DFT (r2SCAN) gives orthorhombic Ni2Co2GdB (Cmm2) (remark: the magnetic order is undecided) a net magnetization of 0.83 μB/atom.
DFT (r2SCAN) predicts that Ti3Zn2N (P4132) has a net magnetization of 0.38 μB/atom.
DFT (r2SCAN) gives orthorhombic Mg5Pr4Ge6 (Cmc21) (remark: 4f moments left out) a net magnetization of 0.00 μB/atom.
DFT (r2SCAN) predicts that Cu2CdSiTe2S2 (C2) has a net magnetization of 0.00 μB/atom.